{"formula": "monoclinic Ca5La2Ti8O24", "sg": "Pm, #6", "case": "(10-1) face", "xc": "r²SCAN", "surface energy [J/m²]": 1.2}
{"formula": "tetragonal Ti2Os", "sg": "I4/mmm, #139", "case": "(001) face", "xc": "r²SCAN", "surface energy [J/m²]": 2.0}